Calculated properties

* gaseous HfCpH2, name: (cyclopentadienyl)dihydridohafnium: r2SCAN-D4//ωB97X-D3(BJ) (remark: not checked against measurements; a ground state's spin is unsure) adiabatic electron affinity 0.39 eV, anion vertical detachment energy 0.46 eV
* gaseous CF3CF=CH2, name: 2,3,3,3-tetrafluoropropene: PBE0-D3(BJ)//ωB97X-D3(BJ) (remark: this method's mean absolute error is over its lab check's limit; the ion is at best metastable) adiabatic electron affinity -0.34 eV
* gaseous Ni(OAc), name: (acetato)nickel: B2GP-PLYP-D3(BJ)//ωB97X-D3(BJ) (remark: not checked against measurements; a ground state's spin is unsure) adiabatic electron affinity 0.78 eV, anion vertical detachment energy 1.28 eV
* gaseous Ir(CO)2, name: dicarbonyliridium: ωB97M-V//ωB97X-D3(BJ) (remark: not checked against measurements; unsure, as CCSD(T) disagrees) adiabatic electron affinity 1.62 eV, anion vertical detachment energy 2.39 eV
* gaseous Nb(NH2)3, name: triamidoniobium: PBE0-D3(BJ)//ωB97X-D3(BJ) (remark: not checked against measurements; a ground state's spin is unsure) adiabatic electron affinity 0.17 eV, anion vertical detachment energy 0.83 eV
* gaseous CF3COMe, name: 1,1,1-trifluoroacetone: PBE0-D3(BJ)//ωB97X-D3(BJ) (remark: this method's mean absolute error is over its lab check's limit) adiabatic electron affinity 0.27 eV
* gaseous CH2SiMe3, name: trimethylsilylmethyl radical: ωB97M-V//ωB97X-D3(BJ) adiabatic electron affinity 0.87 eV
* gaseous TaCl3(NHMe), name: trichloro(methylamido)tantalum: ωB97M-V//ωB97X-D3(BJ) (remark: not checked against measurements; a ground state's spin is unsure; spin-contaminated) adiabatic electron affinity 1.34 eV
* gaseous AlMe2(NHMe2), name: (dimethylamine)dimethylaluminium: ωB97M-V//ωB97X-D3(BJ) (remark: not checked against measurements) adiabatic electron affinity 0.29 eV
* gaseous CuCp(C2Me2), name: (2-butyne)(cyclopentadienyl)copper: B2GP-PLYP-D3(BJ)//ωB97X-D3(BJ) (remark: not checked against measurements; the ion is at best metastable; a dipole-bound anion wouldn't show in this basis) adiabatic electron affinity -0.12 eV
* gaseous C2F3Br, name: bromotrifluoroethylene: B2GP-PLYP-D3(BJ)//ωB97X-D3(BJ) (remark: not checked against measurements) adiabatic electron affinity 0.64 eV, anion vertical detachment energy 2.92 eV
* gaseous SF4, name: sulfur tetrafluoride: r2SCAN-D4//ωB97X-D3(BJ) (remark: this method's mean absolute error is over its lab check's limit) adiabatic electron affinity 1.83 eV
* gaseous Ga(NHMe)3, name: tris(methylamido)gallium: r2SCAN-D4//ωB97X-D3(BJ) (remark: not checked against measurements; the ion is at best metastable) adiabatic electron affinity 0.01 eV, anion vertical detachment energy 0.65 eV
* gaseous C2F5I, name: pentafluoroiodoethane: PBE0-D3(BJ)//ωB97X-D3(BJ) (remark: not checked against measurements) adiabatic electron affinity 1.47 eV, anion vertical detachment energy 2.90 eV
* gaseous Ir(EtCp)(C2H4)2, name: (ethylcyclopentadienyl)bis(ethylene)iridium: ωB97M-V//ωB97X-D3(BJ) (remark: not checked against measurements; the ion is at best metastable) adiabatic electron affinity -0.60 eV, anion vertical detachment energy 0.41 eV
* gaseous SiH2FBr, name: bromofluorosilane: CCSD(T)//ωB97X-D3(BJ) (remark: not checked against measurements) adiabatic electron affinity 0.04 eV, anion vertical detachment energy 2.34 eV
* gaseous AsMePh, name: methyl(phenyl)arsenic: ωB97M-V//ωB97X-D3(BJ) (remark: not checked against measurements) adiabatic electron affinity 1.15 eV
* gaseous SiH2(nBu), name: butyldihydridosilicon: PBE0-D3(BJ)//ωB97X-D3(BJ) (remark: this method's mean absolute error is over its lab check's limit) adiabatic electron affinity 1.14 eV
* gaseous CHF3, name: trifluoromethane: B2GP-PLYP-D3(BJ)//ωB97X-D3(BJ) (remark: not checked against measurements; the ion is at best metastable) adiabatic electron affinity (the anion is in loosely held pieces) -0.86 eV, anion vertical detachment energy (the anion is in loosely held pieces) 3.43 eV
* gaseous Co(CO)2, name: dicarbonylcobalt: B2GP-PLYP-D3(BJ)//ωB97X-D3(BJ) (remark: not checked against measurements; the double hybrid and the other functionals disagree; spin-contaminated; a ground state's spin is unsure) adiabatic electron affinity -0.46 eV
* gaseous AgCl(PMe3), name: chloro(trimethylphosphine)silver: B2GP-PLYP-D3(BJ)//ωB97X-D3(BJ) (remark: not checked against measurements; the ion is at best metastable; a dipole-bound anion wouldn't show in this basis) adiabatic electron affinity -0.18 eV
* gaseous WCl4(OMe2), name: tetrachloro(dimethyl ether)tungsten: ωB97M-V//ωB97X-D3(BJ) (remark: not checked against measurements) adiabatic electron affinity 2.05 eV
* gaseous MoCpH(CO)3, name: tricarbonyl(cyclopentadienyl)hydridomolybdenum: ωB97M-V//ωB97X-D3(BJ) (remark: not checked against measurements; far from the other functionals) adiabatic electron affinity (the anion is rearranged) 0.14 eV
* gaseous IrOCl, name: chlorooxoiridium: PBE0-D3(BJ)//ωB97X-D3(BJ) (remark: not checked against measurements; a ground state's spin is unsure) adiabatic electron affinity 2.66 eV, anion vertical detachment energy 2.79 eV
* gaseous Mo(O)Me, name: methyloxomolybdenum: ωB97M-V//ωB97X-D3(BJ) (remark: not checked against measurements; a ground state's spin is unsure) adiabatic electron affinity 1.08 eV, anion vertical detachment energy 1.08 eV
* gaseous Rh(EtCp)2, name: bis(ethylcyclopentadienyl)rhodium: PBE0-D3(BJ)//ωB97X-D3(BJ) (remark: not checked against measurements; a ground state's spin is unsure) adiabatic electron affinity 0.17 eV, anion vertical detachment energy 0.88 eV
* gaseous GaMe2Et, name: ethyldimethylgallium: PBE0-D3(BJ)//ωB97X-D3(BJ) (remark: not checked against measurements; the ion is at best metastable) adiabatic electron affinity -0.11 eV, anion vertical detachment energy 0.67 eV
* gaseous CH3C(CH2)C(CH)CH3: ωB97M-V//ωB97X-D3(BJ) (remark: not checked against measurements) adiabatic electron affinity 1.10 eV
* gaseous CH2FI, name: fluoroiodomethane: PBE0-D3(BJ)//ωB97X-D3(BJ) (remark: not checked against measurements) adiabatic electron affinity (the anion is in loosely held pieces) 0.99 eV
* gaseous TaH(OiPr)2, name: hydridodiisopropoxotantalum: ωB97M-V//ωB97X-D3(BJ) (remark: not checked against measurements; a ground state's spin is unsure) adiabatic electron affinity 0.23 eV
* gaseous BMe3(PH3), name: trimethyl(phosphine)boron: CCSD(T)//ωB97X-D3(BJ) (remark: not checked against measurements; the ion is at best metastable; a dipole-bound anion wouldn't show in this basis) adiabatic electron affinity (the anion is in loosely held pieces) -0.06 eV
* gaseous BMe2(NSi2H6), name: (disilylamino)dimethylborane: PBE0-D3(BJ)//ωB97X-D3(BJ) (remark: not checked against measurements; the ion is at best metastable) adiabatic electron affinity -0.60 eV, anion vertical detachment energy 0.88 eV